Calculated properties

| Formula | Symmetry | Case | Theory | Remark | Result |
|---|---|---|---|---|---|
| amorphous In-Ga-Zn oxide (In:Ga:Zn = 1:4:1) | - | O atom (bonded to 1 In, 1 Ga and 1 Zn; 3.58 Å from the defect) (the lower in coupling of 2 such) at an O vacancy (charge +2; the missing O was bonded to 2 Ga and 1 Zn; nearest metals Zn at 2.0 Å, Ga at 2.3 Å, Ga at 2.6 Å, In at 3.0 Å and Ga at 3.7 Å) | LAK on r2SCAN geometries | such values missed their lab check; a learned potential made the glass; includes a lasting rearrangement of the glass | C_Q(¹⁷O) 4.36 MHz |
| adsorbate-free W(110) | - | Ta atom (bonded to 5 Cl, and to 3 W of the surface) of intact adsorbed TaCl5, coverage 0.88 per nm² | r2SCAN ΔSCF on r2SCAN+rVV10 geometries | not checked against measurements; partly dissociated, with a bond stretched by over 18%; at best metastable, as a reacted form is lower; less sure for a transition metal in a compound | work-function-corrected Ta 4f7/2 binding energy shift vs. Ta with 5 bonded Cl neighbours in TaCl$_5$ vapour (Φ of the adsorbate-free surface added) -5.08 eV; Ta 4f7/2 binding-energy shift excluding final-state relaxation, with the pre-adsorption surface work function added (reference: Ta bonded to 5 Cl in gas-phase TaCl$_5$) -1.83 eV; final-state (FS) term of the Ta 4f7/2 CLS (ref. Ta bound to 5 Cl in TaCl$_5$ gas, adsorbate-free surface WF added) -3.25 eV |
| Sc substituting for one Ru atom at a depth of 0.2 Å in Ru/Si-terminated RuSi(110) (CsCl structure) | - | - | RPBE on rescaled rev-vdW-DF2 geometries | the same calculation in rev-vdW-DF2 missed its lab check on pure metals | E$_{sub}$ (Sc replacing Ru, solid Sc and Ru as references) -0.69 eV; impurity segregation energy, E(this site) − E(same site type 4.2 Å deep) -2.10 eV |
| wurtzite AlN | P63mc | C on N's site next to Ga on Al's site, in its lowest form at each charge | DFT (r2SCAN) | not checked against measurements | ε(0/+) − E$_v$ 0.26 eV; ∂(ε(+1/0) − E$_{VBM}$)/∂P -4 meV/GPa; linear pressure coefficient of E$_{CBM}$ − ε(+1/0) 46 meV/GPa |
| HfSiO4 | I41/amd | Mn on Hf's site, net spin 5 μB at charge +2 and 4 μB at charge +1 | hybrid DFT (HSE06) | the spin is unsure; one vibration describes it poorly; such barriers missed their lab check, and real ones can be far lower | hole capture barrier E$_b$ (classical, CCD, initial charge state q = +1) 0.29 eV |
| β-Si$_3$N$_4$(0001) surface with 6.0 NH$_2$/nm² and 6.0 NH/nm² | - | reaction N-GaEt2* + NH3 + NH3 → N-GaEt(NH2)* + C2H6 + NH3 (co-reactant's ligand exchange; following N-H* + GaEt3 → N-GaEt2* + C2H6; the grafted Ga is bonded to one N and one NH2 of the surface), 1.50 nm² cell | transition-state theory on rev-vdW-DF2//r2SCAN+rVV10 | r2SCAN+rVV10 missed its lab check on barriers | log10 of the rate constant (s⁻¹) for reaction from the adsorbed state at 100 °C -9.2; log10 of the rate constant (s⁻¹) for reaction from the adsorbed state at 200 °C -5.0; log10 of the rate constant (s⁻¹) for reaction from the adsorbed state at 300 °C -2.3; log10 of the rate constant (s⁻¹) for reaction from the adsorbed state at 400 °C -0.4 |
| (100) surface of Si$_{0.5}$Ge$_{0.5}$ in the 2×1 reconstruction with one H at each end of every dimer | - | etch step (*Ge)2(*SiH)Ge• + ClF3(g) → (*Ge)2(*SiH)GeF + ClF2(g) (the dangling bond taking F from ClF3), 1.22 nm² cell | HSE06-D3(BJ)//r2SCAN+rVV10 | not checked against measurements; one random arrangement of the alloy; other bonds change too | reaction energy from separated reactants to adsorbed products -5.22 eV |
| OH-covered SiO$_2$ (101) surface (α-cristobalite model) with 4.9 (Si-O)3Si-OH groups per nm² | - | etch step (*NH)2(*O)SiF + HF(g) + NH3(g) → (*NH)(*O)SiF2···*NH2 + NH3(g) (HF adding across the Si-N back bond, with NH3 as the proton's relay; NH in place of two of the site's O neighbours), 1.63 nm² cell | HSE06-D3(BJ)//r2SCAN+rVV10 | not checked against measurements; a proton is already shared or passed in the adsorbed state | co-adsorption energy of both molecules before reaction (negative if bound) -1.42 eV |
| monoclinic ZrO$_2$ | - | interstitial oxygen next to a tantalum-on-zirconium substitution, charge 0, spin 1/2, about C1 symmetry, nucleus: O with 3 Zr at 2.06 to 2.12 Å, 4.4 Å from the atom with the most spin | hybrid DFT (HSE06) | this charge is never the stable one | isotropic ¹⁷O HFCC -5.37 MHz; axial component of the ¹⁷O hyperfine tensor, (A∥ − A$_{iso}$)/2 -2.99 MHz; ¹⁷O nuclear quadrupole coupling e²Qq/h -0.83 MHz; η$_Q$ 0.75; ∫(ρ↑ − ρ↓) dV over the atom's Voronoi cell 0.016 electrons; PAW-sphere s spin population of the atom 0.001 electrons |
| acac adsorbed on Al-terminated θ-CuAl2(001) precovered with 10.9 Al per nm² | - | 1.83 nm² cell, acac: acetylacetonate | rev-vdW-DF2 | this method missed its lab check on clean surfaces; the surface itself rearranges; the layer rearranges into a higher form than its reference, and a lower one may exist | energy of formation from CH$_4$(g), H$_2$O(g) and H$_2$(g) 2.95 eV |
| Si(100)-(2×1), with one Br on each dimer atom | - | one impact of a neutral 5 eV H atom, incident along the normal, on a line that passes 0.93 Å from Br 2.1 Å above the top and 0.70 Å from Si at the top, slab at 0 K, at the moment of the greatest force on the projectile | DFT (r2SCAN) | not checked against measurements; one trajectory, not a mean | potential energy V (zero for the slab at rest with the projectile far away) 4.24 eV |
| the reaction Al(CH3CH(CH2)CH3)F2* → AlF2* + CH3CH(CH2)CH3* on Al-terminated Ni2Al3(10-11) | - | - | rev-vdW-DF2 | - | Al-C bond length in the transition state (breaking bond) 2.48 Å; rigid-slab imaginary frequency at the first-order saddle point, given as a positive number 29 cm⁻¹; net adsorbate charge at the transition state from Bader analysis -1.47 e; ZPE correction to E$_a$,fwd -0.03 eV |
| HfO$_2$ | Pca2$_1$, orthorhombic | titanium-on-hafnium substitution next to a silicon-on-hafnium substitution, charge -3, spin 3/2, about C1 symmetry | DD-PBE0 on HSE06 geometries | a state with opposed spins is lower; the ground state is unsure; the electron may be partly the host's own | total hafnium spin population 0.13 electrons; total oxygen spin population 0.61 electrons; total silicon spin population 0.60 electrons; total titanium spin population 1.66 electrons |
| amorphous In-Ga-Zn oxide (In:Ga:Zn = 2:3:1) | - | O atom (bonded to 3 In and 1 Zn; 2.67 Å from the defect) at an O vacancy (charge 0; the missing O was bonded to 2 In, 1 Ga and 1 Zn; nearest metals Zn at 1.6 Å, Ga at 1.7 Å, In at 2.4 Å, In at 2.6 Å and In at 3.5 Å) | DFT (r2SCAN) | such values missed their lab check; a learned potential made the glass | C_Q(¹⁷O) 3.11 MHz; asymmetry parameter η of the electric field gradient tensor 0.72 |
| MgZnO2 (Pmc21) with Ce on 6.25% of the Mg sites (1.3×10²¹ cm⁻³) | - | ordered alloy, periodic array of neutral dopants, at the undoped r2SCAN lattice, no spin-orbit coupling | HSE06 on r2SCAN geometries | not checked against measurements | height of the Fermi level above the conduction band bottom in the undoped crystal with the same free-electron density and a uniform neutralising background 1.144 eV |
| an intermediate of the gas-phase ligand exchange SnCl2 + AlI3 → SnClI + AlClI2 | - | singlet, with both the old and the new bonds | ωB97X-D3(BJ) | - | Sn–Cl separation for the bond that undergoes scission in the reaction 2.64 Å; Mayer bond index of the Sn-Cl bond that the reaction cleaves 0.49; Al–I separation for the bond that undergoes scission in the reaction 2.60 Å; Mayer bond index of the Al-I bond that the reaction cleaves 0.73; d(Sn–I) for the bond formed by the reaction 2.88 Å; MBO of the Sn–I bond that forms in the reaction 0.66 |
| surface Al(C$_2$H$_5$)$_3$ splitting into Al(C$_2$H$_5$)$_2$ and C$_2$H$_5$, all adsorbed, on Al/Ni-terminated NiAl(110) precovered with 1.2 iPr-amd per nm² | - | 1.64 nm² cell, iPr-amd: N,N'-diisopropylacetamidinate | r2SCAN+rVV10//rev-vdW-DF2 | the same calculation in rev-vdW-DF2 missed its lab check on clean surfaces' barriers; an earlier saddle may be higher; the clean surface's cell may differ in width | difference in gas-referenced transition-state energy between the covered and clean surfaces (covered − clean) 0.49 eV |
| BF$_3$* on Rh(100) | - | - | detailed balance with unit sticking on r2SCAN+rVV10//rev-vdW-DF2 | the same calculation in rev-vdW-DF2 missed its lab check on binding energies | log10 k$_{des}$ (s⁻¹) at 200 °C 11.5; log10 k$_{des}$ (s⁻¹) at 300 °C 11.9; log10 k$_{des}$ (s⁻¹) at 400 °C 12.2 |
| zinc-blende InP | F$\bar{4}$3m, cubic | phosphorus vacancy next to a tin-on-indium substitution, in its lowest form at each charge | DFT (r2SCAN) | - | algebraically smallest eigenvalue of P$_{ij}$, the elastic dipole tensor, in the 0 charge state (positive if the crystal expands) -13.1 eV; P$_2$ (q = 0), elastic dipole tensor eigenvalue with P$_1$ ≤ P$_2$ ≤ P$_3$ (positive for expansion) -6.2 eV; largest principal value of the elastic dipole tensor in charge state 0 (positive for lattice expansion) 1.3 eV |
| Ru | Fm$\bar{3}$m, cubic | under a constant hydrostatic pressure of 8 GPa, in shear on (111) along [11-2], other stresses relaxed, stress and strain counted from the hydrostatic state | RPBE | not checked against measurements; in r2SCAN an instability sets in before the peak | theoretical shear strength at the first true-stress peak 23.0 GPa; γ$_{eng}$ at τ$_{peak}$ 21 % |
| CH$_3$ adsorbed on the Al-terminated Al$_3$Ta(110) surface pre-covered by 5.7 I nm⁻² | - | 1.4 nm² cell | rev-vdW-DF2 | this method missed its lab check on clean surfaces; the layer rearranges into a higher form than its reference, and a lower one may exist | adsorption energy E$_{ads}$ (negative = bound) -1.65 eV; ΔE$_{ads}$ relative to the clean surface (positive = weaker adsorption) 0.48 eV |
| reaction Ru(acac)2(CO)2* → Ru(CH3C(O)CC(CH3)O)(acac)(CO)2* + H* on Al-terminated RuAl(100) precovered with 1.9 acac per nm² | - | 1.61 nm² cell, acac: acetylacetonate | r2SCAN+rVV10//rev-vdW-DF2 | the same calculation in rev-vdW-DF2 missed its lab check on clean surfaces' barriers; an adsorbed state may be short-lived | forward activation barrier from the adsorbed reactant 0.54 eV |
| amorphous In-Ga-Zn oxide (In:Ga:Zn = 1:1:2) | - | Zn atom (bonded to 4 O; 3.46 Å from the defect) at an O vacancy holding one H (charge +1; as H on metal; the missing O was bonded to 2 Ga and 1 Zn; nearest metals Ga at 1.7 Å, Zn at 2.1 Å, Ga at 2.4 Å, Zn at 3.5 Å and Zn at 3.6 Å) | DFT (r2SCAN) | such values missed their lab check; a learned potential made the glass | ⁶⁷Zn quadrupole coupling C_Q (eQV_zz/h) -11.5 MHz; asymmetry parameter η of the electric field gradient tensor 0.84 |
| H-Ge(111) surface with each top Ge atom singly terminated | - | etch step (*Ge)GeCl3 → *GeCl + GeCl2(g) (GeCl2 leaving), 1.25 nm² cell | RPBE//r2SCAN+rVV10 | r2SCAN+rVV10 missed its lab check on barriers | energy barrier 0.95 eV; backward activation energy E$_a$,b (adsorbed products as reference) 0.70 eV; maximum energy increase from any state to any later state along the reaction path, counting desorption 0.95 eV |